DFT results

wurtzite GaN with Hf on 18.8% of the cation sites and compensating vacancies on 6.25% of the cation sites (stress-free, one quasi-random Ga36Hf9N48 cell, single domain) was studied in r²SCAN+rVV10 (remark: functionals disagree widely), where its clamped-ion piezoelectric coefficient e33 equals -0.74 C/m² and its internal-strain contribution to the piezoelectric constant e33 equals 1.92 C/m².
Within r²SCAN+rVV10, wurtzite Al0.75Sc0.25N with Si on 4.17% of the cation sites and C on 4.17% of the anion sites (zero external stress, random alloy modelled by one Al34Sc12Si2C2N46 SQS, no domain walls) is found to have a clamped-ion piezoelectric coefficient e33 of -0.49 C/m², an internal-strain contribution to the piezoelectric constant e33 of 2.90 C/m² and a C33 (clamped-ion) of 393 GPa.
Within r²SCAN+rVV10, polar orthorhombic (Pca2_1) ZrO2, La on 12.5% of cation sites, Ti on 6.25% of cation sites, compensating O vacancies on 3.12% of O sites (0 GPa, Zr26La4Ti2O62 quasirandom supercell, single configuration, single domain, 1-axis on the long axis, 3-axis on the polarization vector as defined from cubic fluorite) (remark: the polar phase is strongly distorted; functionals disagree widely) is found to have a clamped-ion piezoelectric coefficient e33 of 0.39 C/m² and an internal-strain contribution to the piezoelectric constant e33 of -0.54 C/m².
wurtzite GaN with 16.7% In on the cation sublattice ((0001) film, +3% epitaxial strain, one Ga40In8N48 SQS supercell, single-domain state) was studied in r²SCAN+rVV10, where its clamped-ion piezoelectric coefficient e33 equals -0.74 C/m², its internal-strain contribution to the piezoelectric constant e33 equals 2.03 C/m² and its C33 (clamped-ion) equals 389 GPa.